With r2SCAN, we obtain for Ba4InGa5Si2 (Imm2, orthorhombic) a mean atomic volume of 28.9 Å3/atom. Calculations on Cs2Sn2PSb (P3m1, trigonal) with HSE06 yield a mean atomic volume of 37.6 Å3/atom. With HISS, we obtain for WTiSi3C5 (P3m1) (-1.6% uniaxial strain along [11-20]) a mean atomic volume of 11.1 Å3/atom. With HSE06, we obtain for full-Heusler Co2FeAl (-2.4% [001] uniaxial strain) a mean atomic volume of 11.4 Å3/atom.